First-principles data

| formula | symmetry | functional | result |
|---|---|---|---|
| MnF5 | Pbcm | r²SCAN+U+rVV10 | magnetic moment 0.33 μB per atom |
| orthorhombic MgPtAl2 | Cmcm | DFT (r2SCAN) | states at the Fermi level per eV per atom of its element (Pt 5d) 0.16; states at the Fermi level per eV per atom of its element (Al 3p) 0.39 |